Formula & Space group & Theory & Result \\
\hline
orthorhombic Zn$_6$Ir$_2$RhMg & Cmmm, orthorhombic & DFT-r2SCAN & mass per unit volume 10.82 g/cm³; formation energy ΔE$_{cp}$ relative to the most competing phases 76 meV/atom; E$_{coh}$ 3.31 eV/atom; density of states at the Fermi level 0.33 per eV per atom \\
hexagonal Gd$_5$Si$_3$B & P6$_3$/mcm, hexagonal & DFT-r2SCAN & ΔE$_f$ -0.54 eV/atom \\